Calculations on TaTi5C4 in P3m1, No. 156 with DFT (PBE) yield a length of lattice vector a of 3.087 Å, a unit-cell edge length c of 15.20 Å, a calculated density of 6.198 g/cm^3 and an average nearest-neighbor distance ⟨dNN⟩ of 2.109 Å.

With PBE+U, we obtain for rutile NiF2 in P42/mnm, No. 136 (+0.8% biaxial strain parallel to (001)) a magnetization M of 0.0 μB/atom.